{"formula": "Pt3Sn4", "sg": "R-3m", "case": "neutral tin vacancy defect (7-fold site), supercell size: 28 atoms, chemical potential limit: Sn-rich", "xc": "r2SCAN", "E_f [eV]": 1.10}